DFT results

[LDA on r²SCAN+rVV10 geometries] a free-standing (101) film of 6 cation layers cut from tetragonal (P42/nmc) Hf0.5Zr0.5O2, indexed on a 3.6 × 3.6 × 5.2 Å cell, Hf and Zr in alternate planes, bare, doped with 2 In for Hf and 1 O vacancy per 45 Å² cell, dopants in the outermost cation layer (remark: not checked against measurements; includes the doped film's leaving its phase): solution energy (taking up bixbyite In2O3 and giving off monoclinic HfO2) = -0.136 eV per In, change on doping in the vacuum-level step (face near the dopants minus far face) = 1.68 eV
[LDA on r²SCAN+rVV10 geometries] slab model of the orthorhombic Pca21 ZrO2 (100) surface (free-standing, 6 cation layers), polar axis along c, 1×2 cell, no passivation, 2 Zr replaced by In with 1 vacant O site(s) per 51 Å² cell, dopants in the middle layers (remark: not checked against measurements; the doped film is only metastable; includes a rearrangement of a face): solution energy (taking up bixbyite In2O3 and giving off monoclinic ZrO2) = 0.782 eV per In, magnitude of the change on doping in the vacuum-level step = 0.21 eV